1. Ni$_{2}$SnSb(11$\bar{2}$0) (P$\bar{6}$m2), 9.8 Å thick layer: DFT-PBEsol work function 4.68 eV
2. Au$_{4}$Cu$_{5}$Zn(010) (C2/m), 3.9 Å thick layer: DFT-PBEsol work function 5.00 eV
3. cobalt monogermanide(001) (Pnma), 9.1 Å thick layer: DFT (LDA) work function 4.47 eV
4. Y$_{6}$Au$_{5}$Sn(010) (Cmmm), 22.8 Å thick layer: hybrid DFT (HSE06) work function 3.42 eV
5. Au$_{5}$Ag(10$\bar{1}$0) (P$\bar{6}$2m), 17.2 Å thick layer: DFT-PBEsol work function 5.06 eV
6. HfZr$_{3}$CN$_{3}$(110) (P4mm), 4.6 Å thick layer: HISS work function 2.22 eV
7. HfPo(11$\bar{2}$0) (P6$_{3}$/mmc), 5.6 Å thick layer: DFT (r2SCAN) work function 3.65 eV
8. La$_{2}$Cu$_{2}$O$_{5}$(100) (Pbam), 5.4 Å thick layer: HSE03 work function 3.74 eV